Q: What does transition-state theory on rev-vdW-DF2//r2SCAN+rVV10 give for the reaction N-TaCl4* + NH2 → N-TaCl3(NH2)* + Cl (ligand's substitution by a radical; following N-H* + TaCl5 → N-TaCl4* + HCl; the grafted Ta is bonded to one N of the surface) on TaN(0001) (θ phase), NH-terminated with every next-layer N site filled by NH (0.89 nm² cell) (remark: not checked against measurements; its electronic state is in doubt; the products lie above the transition state)?
A: The log10 k (s⁻¹) for barrier crossing from the adsorbed state, 100 °C is 7.4, the log10 k (s⁻¹) for barrier crossing from the adsorbed state, 200 °C is 8.4, the log10 k (s⁻¹) for barrier crossing from the adsorbed state, 300 °C is 9.1 and the log10 k (s⁻¹) for barrier crossing from the adsorbed state, 400 °C is 9.6.